Computed values

| crystal | case | method | remark | adsorption energy (negative if bound) [eV] |
|---|---|---|---|---|
| NH₂ at the CH₃-terminated Si(111) surface, one CH₃ per topmost Si | 0.87 intact molecules per nm² | RPBE-D3//r²SCAN+rVV10 | not checked against measurements; at best metastable, as a reacted form is lower in r2SCAN+rVV10; a bond of the surface opens | -0.11 |
| AlMe2Cl adsorbed on bare α-quartz SiO2(0001), closed by siloxane bridges | 0.70 intact molecules per nm² | rev-vdW-DF2//r²SCAN+rVV10 | not checked against measurements; counts from the monomer, though the vapour can be largely dimers | -0.48 |